{"formula": "Pca2₁ Hf₀.₅Zr₀.₅O₂ with 6.25% Ca on cation sites, compensated by vacancies on 3.12% of O sites", "case": "film constrained in plane to the (111) net of the polar phase, biaxially strained by +2%, own lowest-energy orientation, alloy modeled by one Hf₁₅Zr₁₅Ca₂O₆₂ SQS", "xc": "PBEsol", "remark": "not checked against measurements", "calculated band gap (counting any defect levels) [eV]": 3.6}
{"formula": "(111)-oriented TiN with one NH on every N site of the next growth layer", "case": "surface Ti atom (bonded to 3 N, and to 2 F of the adsorbate; 1.0 Å above the adsorbate-free surface's top heavy atom) beside reacted ClF3 (split into ClF2 (on Ti) and F (on Ti)), 1.08 nm⁻² coverage", "xc": "PBEsol ΔSCF on r2SCAN+rVV10 geometries", "remark": "its lab check passed, but had no case like this; an idealized termination; other products may be lower", "core-level Ti 2p3/2 binding-energy shift (relative to the substrate's own line) [eV]": 1.19}
{"formula": "w-AlN", "case": "(B_{Al} + V_{N}) complex, charge +1, Cs symmetry, local vibrational mode: the 2nd highest of 2", "xc": "r2SCAN", "remark": "may lie within the host's longitudinal optical band", "share of the mode's kinetic energy (on the defect's B)": 0.58, "share of the mode's kinetic energy (on an N 1.54 Å from the defect's B)": 0.11, "share of the mode's kinetic energy (on an N 1.53 Å from the defect's B, the higher in share of 2 such)": 0.11, "share of the mode's kinetic energy (on an N 1.53 Å from the defect's B, the lower in share of 2 such)": 0.03, "angle of the motion from the c axis (for the defect's B) [degrees]": 36}
{"formula": "gas-phase dissociation Co(MeCp)(C4H6)⁺ → Co(C4H6) + MeCp⁺", "case": "ligand: butadiene", "xc": "ωB97M-V//ωB97X-D3(BJ)", "remark": "not checked against measurements; the double hybrid and the other functionals disagree; a ground state's spin is unsure", "dissociation energy at 0 K [eV]": 5.54}
{"formula": "gaseous Te(OiPr)2", "case": "name: diisopropoxotellurium", "xc": "ωB97M-V without VV10//ωB97X-D3(BJ)", "dipole moment [D]": 0.03}
{"formula": "cyclo[CCH(O)CH₂CH₂CCHCHCH₂]* + * → cyclo[CCH(O)CH₂CH₂CCHCHCH]* + H* over Rh(100)", "xc": "harmonic transition-state theory on rev-vdW-DF2", "remark": "this method missed its lab check on barriers", "log10 of the forward rate constant in s⁻¹ (200 °C)": 9.0, "log10 of the forward rate constant in s⁻¹ (300 °C)": 9.8, "log10 of the forward rate constant in s⁻¹ (400 °C)": 10.3, "log10 of the backward rate constant in s⁻¹ (300 °C, per site at unit coverages)": 5.6}
{"formula": "a-Ga-Zn-O (cation ratio Ga:Zn = 1:1)", "case": "O atom (neighbours Zn at 1.88 Å (which has 4 O), Ga at 1.88 Å (4 O), Zn at 2.07 Å (3 O), Zn at 2.25 Å (4 O); 2.67 Å from the defect) at interstitial H (charge -1; as H on metal; nearest metals Zn at 1.6 Å, Zn at 1.8 Å, Ga at 2.9 Å, Zn at 3.2 Å and Zn at 3.3 Å)", "xc": "r2SCAN", "remark": "not checked against measurements; a learned potential made the glass; usually not the lowest form at this charge; without the cell's charged background, about 0.2 eV higher per unit of positive charge; with the core hole its sign may differ", "initial-state O 1s binding-energy shift (relative to its element's mean in the defect-free film) [eV]": -0.37, "initial-state O 1s binding-energy shift (relative to the same atom without the defect) [eV]": -0.69}
{"formula": "Ge2O≡Si• center near the interface of HfO₂/SiO₂ with Si₀.₇₅Ge₀.₂₅(001) coherently strained to Si", "case": "0.4 Å into the Si0.75Ge0.25 from interface 4, the lower (001) face of Si0.75Ge0.25 against SiO2, total charge 0, reaction: Si• + HF → Si-F + H", "xc": "r2SCAN", "remark": "one path at one site in one model; the released atom ends up bonded, not free; an end point may not be fully relaxed; the path dips below its start; not checked against measurements", "energy of the initial state relative to the neutral dangling bond alone and HF in the gas [eV]": -0.83}
{"formula": "Si-I", "case": "(Au_{Si} + Naᵢ) complex, lowest-energy structure taken separately for each charge", "xc": "HSE06", "remark": "the spin is unsure", "transition level above the valence band top at a hydrostatic volume change of -1.5% (0/-1) [eV]": 0.806, "transition level above the valence band top at a hydrostatic volume change of +1.5% (0/-1) [eV]": 0.782, "transition level above the valence band top at -2% biaxial strain in the (001) plane in the most favourable orientation (0/-1) [eV]": 0.835, "transition level above the valence band top at -1% strain under uniaxial stress along [110] in the most favourable orientation (0/-1) [eV]": 0.719, "transition level above the valence band top at +1% strain under uniaxial stress along [110] in the most favourable orientation (0/-1) [eV]": 0.797}
{"formula": "β-Si₃N₄", "case": "(Ge_{Si} + P_{Si}) complex, lowest-energy structure taken separately for each charge", "xc": "DD-r2SCAN", "remark": "not checked against measurements", "lowest principal value of the elastic dipole (positive if it expands the crystal) (charge +1, Fermi level at the valence band top) [eV]": 0.0, "middle principal value of the elastic dipole (positive if it expands the crystal) (charge +1, Fermi level at the valence band top) [eV]": 1.2, "highest principal value of the elastic dipole (positive if it expands the crystal) (charge +1, Fermi level at the valence band top) [eV]": 2.9}
{"formula": "amorphous indium gallium zinc oxide with an atomic ratio of In:Ga:Zn = 3:2:1", "case": "In atom (bonded to 6 O at 2.04 to 2.32 Å), quenched structure 8, no defects", "xc": "HSE06 on r2SCAN geometries", "remark": "such values missed their lab check, which had only other elements; a learned potential made the glass", "quadrupole coupling C_Q of ¹¹⁵In [MHz]": -298}
{"formula": "one sulfur atom introduced into the amorphous Ti₃₅Si₂₂N₄₃ structure", "case": "in one cell, at the highest saddle of the easiest endless path, with nearby atoms Ti 2.26, Ti 2.28, Ti 2.33, Ti 2.33, N 2.38, Ti 2.38 Å away", "xc": "r2SCAN", "remark": "a learned potential made the glass", "Bader charge of S [e]": -1.08, "rough partial volume of S [Å³]": 14.6, "change in the cell's magnetic moment on adding S [μB]": -2.04, "largest displacement of a host atom (one of N) [Å]": 0.86}
{"formula": "adsorbed Si₃H₈ splitting into adsorbed SiH₃SiH₂ and adsorbed SiH₃ on the Si-terminated (101̄2) facet of NbSi₂, precovered with 3.9 N(CH₃)₂ nm⁻²", "case": "slab cell with a surface area of 1.53 nm²", "xc": "harmonic transition-state theory on RPBE//rev-vdW-DF2", "remark": "the surface itself rearranges; the layer rearranges into a higher form than its reference, and a lower one may exist; an adsorbed state may be short-lived; only an estimate, as no saddle converged", "log10 of the backward rate constant in s⁻¹ (300 °C, per site at unit coverages)": -1.3}
{"formula": "amorphous In-Ga oxide (In:Ga = 1:5)", "case": "O atom (bonded to 3 Ga; 3.07 Å from the defect) at interstitial H (charge -1; as a hydroxyl; nearest metals Ga at 2.4 Å, Ga at 2.6 Å, Ga at 2.7 Å, Ga at 2.7 Å and Ga at 2.8 Å)", "xc": "HSE06 on r2SCAN geometries", "remark": "such values missed their lab check; a learned potential made the glass; metals trap two of the electrons, and in HSE06 such forms are almost never as stable as charge +1", "quadrupole coupling C_Q of ¹⁷O [MHz]": 5.17}
{"formula": "zinc-blende ZnS", "case": "(Ag_{Zn} + V_{Zn}) complex, charge -1, atom: Zn with 3 S at 2.25 to 2.28 Å, 4.2 Å from the defect", "xc": "r2SCAN ΔSCF", "remark": "such values missed their lab check, which had only other elements", "core-level Zn 2p binding-energy shift (relative to the perfect crystal) [eV]": 0.43, "initial-state part of the Zn 2p shift (relative to the perfect crystal) [eV]": 0.40, "final-state (screening) part of the Zn 2p shift (relative to the perfect crystal) [eV]": 0.03}
{"formula": "gas-phase dissociative ionization e⁻ + Fe(chd)(CO)3 → Fe(CO)3⁺ + chd + 2 e⁻", "case": "chd: 1,3-cyclohexadiene", "xc": "B2GP-PLYP-D3(BJ)//ωB97X-D3(BJ)", "remark": "not checked against measurements", "thermochemical threshold energy at 0 K [eV]": 11.14}
{"formula": "Mg3CdTe4", "sg": "P-43m", "case": "P on Cd's site, an ordered alloy", "xc": "r2SCAN+rVV10 with HSE06 band edges", "remark": "spin-orbit coupling matters here, and is left out; the host's gap may be too narrow", "transition level above valence band (-1/-2) [eV]": 2.12, "transition level below conduction band (-1/-2) [eV]": 0.63}
{"formula": "pristine (001) facet of monoclinic-phase ZrO₂", "case": "ordered monolayer of the amine C18H39N (R-NH2 → RNH2*, R = octadecyl), coverage 2.48 molecules nm⁻², 2 per surface cell", "xc": "r2SCAN+rVV10 on rev-vdW-DF2 geometries", "remark": "not checked against measurements; the surface may rebuild to a lower form; includes a rearrangement of the surface", "reaction energy per molecule (from the uncoated surface and the gas, negative if favourable) [eV]": -2.97}
{"formula": "Sn on a Cu site at the Σ5 (310)[001] symmetric tilt grain boundary of θ-phase CuAl₂", "case": "solute concentration at the boundary of 1 atom/0.91 nm²", "xc": "r2SCAN", "remark": "not checked against measurements", "segregation energy from a substitutional site in bulk CuAl2 (negative if bound) (most stable site) [eV]": -0.34}
{"formula": "monoclinic Ga₂O₃", "case": "(Li_{Ga} + Ti_{Ga}) complex, charge +2, spin 3/2, on the Ga site with 4 O at a mean 1.84 Å and the Ga site with 6 O at a mean 2.00 Å, about Cs symmetry, nucleus: O with 1 Li at 1.89 Å and 2 Ga at 1.89 to 2.01 Å, 2.99 Å from the atom with the most spin, mean of 2 alike", "xc": "HSE06", "remark": "the ground state is unsure", "net p spin on the atom (in its PAW sphere) [electrons]": 0.663}
{"formula": "an adatom of In on free-standing monolayer GaSe", "xc": "r2SCAN+rVV10 + SOC", "remark": "such values missed their lab check", "transition level above valence band (+1/0) [eV]": 1.92, "transition level below conduction band (+1/0) [eV]": 0.65, "transition level relative to the vacuum level (+1/0) [eV]": -4.14, "transition level above valence band (0/-1) [eV]": 2.07, "transition level below conduction band (0/-1) [eV]": 0.50, "transition level relative to the vacuum level (0/-1) [eV]": -3.99}
{"formula": "WSe₂", "case": "W recoil, 2H polytype, 6-fold Se-coordinated, 150-atom supercell at 0 K, r2SCAN+rVV10 lattice constants, recoil along [-0.32 1 -0.68 -0.47], 16° from the nearest bond direction, impact parameter 0.7 Å to the Se atom 2.4 Å ahead, single trajectory at a 39.1 eV recoil", "xc": "r2SCAN molecular dynamics", "remark": "an atom ends near the limit at which its site counts as vacant", "number of vacant Se sites left": 1, "number of vacant W sites left": 0.00}
{"formula": "hydroxylated hexagonal La₂O₃(0001) with a surface OH concentration of 10.0 × 10¹⁴ cm⁻²", "case": "reaction O-H* + SiH3(NiPr2) → O-SiH3* + HNiPr2 (first ligand exchange), in-plane supercell area 1.20 nm²", "xc": "HSE06-D3(BJ)//r2SCAN+rVV10", "remark": "not checked against measurements", "adsorption energy before reaction (negative if bound) [eV]": -1.10, "reaction energy (from the separated reactants to the separated products) [eV]": -1.21, "reaction energy (from the separated reactants to the adsorbed products, before desorption) [eV]": -1.74, "desorption energy of the gaseous product [eV]": 0.53}
{"formula": "Al₂MgO₄ spinel", "sg": "Fd3̄m, #227", "case": "point defect P_{O}", "xc": "DD-RSH-CAM", "remark": "this method missed its lab check on levels", "zero phonon line (hole capture at charge -1) [eV]": 5.33, "relaxation energy (hole capture at charge -1) [eV]": 1.32, "mean phonon energy (hole capture at charge -1) [meV]": 80, "lower bound on the Huang Rhys factor (hole capture at charge -1)": 16.4, "classical barrier to nonradiative capture (hole capture at charge -1) [eV]": 3.05, "emission peak if radiative (hole capture at charge -1) [eV]": 4.01}